Simulation summary

the aqueous cleavage of the Si-O bond of Si(OH)3-OAs(OH)2 (a cluster model of arsenic-doped oxide) by water (helped by H3PO4), 3 further explicit waters, etchant at 1 mol/L, an alternative to the lowest path found, associative path / r2SCAN-D4/SMD//B3LYP-D4 (remark: this method missed its lab check) / effective activation Gibbs energy at 25 °C (maximum rise above the lowest preceding minimum, reactants included) 70.9 kJ mol⁻¹
aqueous cleavage of the Si-H bond of Si(OSiH3)2(SiH3)-H (a cluster model of silicon's native oxide) by F⁻, 3 further explicit waters, etchant at 1 mol/L, associative path / r2SCAN-D4/SMD//B3LYP-D4 (remark: this method missed its lab check) / effective activation Gibbs energy at 25 °C (maximum rise above the lowest preceding minimum, reactants included) 52.4 kJ mol⁻¹ / log₁₀(k_TST/s⁻¹) per bond (25 °C, [etchant] = 1 M) 3.6
aqueous cleavage of the Hf-O bond of Hf(OH)3-OZr(OH)3 (a cluster model of doped or mixed HfO2) by HCl, 3 further explicit waters, etchant at 1 mol/L, its parts already together, a path on which the metal first binds the new group / ωB97M-V/SMD//B3LYP-D4 (remark: this method missed its lab check; the metal has fewer neighbors than in many solids, so may react far more easily than its film; the metal may hold too few waters; ωB97M-V's barriers on metals are below measured ones; forms with a further bridge, which can be much lower, were left out) / effective activation Gibbs energy at 25 °C (maximum rise above the lowest preceding minimum, reactants included) 82.0 kJ mol⁻¹ / log10 of the per-bond transition state theory rate in s⁻¹ at 25 °C with 1 M preformed etchant complex -1.6
the aqueous cleavage of the Si-N bond of SiF3-N(SiH3)2 (a cluster model of silicon nitride) by H3PO4 with H3O⁺, 3 further explicit waters, etchant at 1 mol/L, its parts already together, associative path / PBE0-D3(BJ)/SMD//B3LYP-D4 (remark: this method missed its lab check; ωB97M-V's Si-N barriers are far below those from measured etch rates) / effective activation Gibbs energy at 25 °C (maximum rise above the lowest preceding minimum, reactants included) 36.4 kJ mol⁻¹ / log10 of the per-bond transition state theory rate in s⁻¹ at 25 °C with 1 M preformed etchant complex 6.4
Si-O bond breaking by acid hydrolysis (H3O⁺, aqueous) in the Si(OH)3-OSi(OH)3 cluster model of SiO2, 1 further explicit water, etchant at 1 mol/L, associative path / PBE0-D3(BJ)/SMD//B3LYP-D4 (remark: this method missed its lab check; with so few waters the separated reactants lie too high, so the etchant seems too reactive) / effective activation Gibbs energy at 25 °C (maximum rise above the lowest preceding minimum, reactants included) 84.9 kJ mol⁻¹ / log₁₀(k_TST/s⁻¹) per bond (25 °C, [etchant] = 1 M) -2.1
aqueous-phase Si–C scission by HF in the Si(OH)F2-CH2SiH3 cluster model of SiC or SiCO, 3 further explicit waters, etchant at 1 mol/L, associative path / ωB97M-V/SMD//B3LYP-D4 (remark: this method missed its lab check) / effective activation Gibbs energy at 25 °C (maximum rise above the lowest preceding minimum, reactants included) 146.4 kJ mol⁻¹ / log₁₀(k_TST/s⁻¹) per bond (25 °C, [etchant] = 1 M) -12.9 / Eyring log(k2/M⁻¹ s⁻¹) per bond at 25 °C and infinite dilution -12.9
aqueous cleavage of the Si-N bond of Si(NH2)3-NHSiH3 (a cluster model of silicon nitride) by H2O2 (keeping its O-O bond), 3 further explicit waters, etchant at 1 mol/L, associative path / ωB97M-V/C-PCM//B3LYP-D4 (remark: this method missed its lab check; ωB97M-V's Si-N barriers are far below those from measured etch rates) / effective activation Gibbs energy at 25 °C (maximum rise above the lowest preceding minimum, reactants included) 62.3 kJ mol⁻¹ / log₁₀(k_TST/s⁻¹) per bond (25 °C, [etchant] = 1 M) 1.9
reaction in which H2O2 in water oxidizes the silicon–germanium bond of the SiGe model cluster SiH2F-GeH3, 3 further explicit waters, etchant at 1 mol/L, multistep oxidation / LC-ωPBE-D3(BJ)/SMD//B3LYP-D4 (remark: this method missed its lab check; ωB97M-V's barriers for Ge and SiGe are far above those from measured etch rates) / effective activation Gibbs energy at 25 °C (maximum rise above the lowest preceding minimum, reactants included) 102.7 kJ mol⁻¹ / log₁₀(k_TST/s⁻¹) per bond (25 °C, [etchant] = 1 M) -5.2